Calculated properties

A sheet of S₂Se₂VW was studied in PBE (remark: doubtful: it includes the strain energy of another functional's geometry), where its ΔE_mix vs. isostructural 2D WVS₄ and 2D WVSe₄ equals -3.318 meV per atom.